{"compound": "TiMoAl2", "space_group": "Imm2", "system": "(100) surface, 12.2 Å film", "method": "DFT-HSE06", "theoretical band-gap energy [eV]": 0.00}
{"compound": "AgBa₆Mg₅", "space_group": "Cmmm, No. 65", "method": "DFT-HSE06", "theoretical band-gap energy [eV]": 0.00}
{"compound": "Cu₂S₃SeSiZn", "space_group": "Ama2, No. 40", "method": "DFT-HSE06", "theoretical band-gap energy [eV]": 2.11}
{"compound": "AlNi₅", "system": "(010) surface slab, ~11 Å thick ({110} of the parent cubic lattice), outermost Ni replaced by Cu", "method": "DFT-PBEsol", "theoretical band-gap energy [eV]": 0.00}